Calculated properties

Crystal  Space group  Method  Valence spin splitting [meV]  Valence spin splitting coefficient α [eV Å]  Conduction spin splitting [meV]  Conduction spin splitting coefficient α [eV Å]
SrInAlTe4  P4/nbm  r2SCAN + spin-orbit coupling  0.00  0.00  0.00  0.00
C2H12N2O7P2  P-1  r2SCAN + spin-orbit coupling  0.00  0.00  0.00  0.00
Sr2SiS4  P21/m  r2SCAN + spin-orbit coupling  0.00  0.00  0.00  0.00
C8H2O3Cl2  C2/c  r2SCAN + spin-orbit coupling  0.00  0.00  0.00  0.00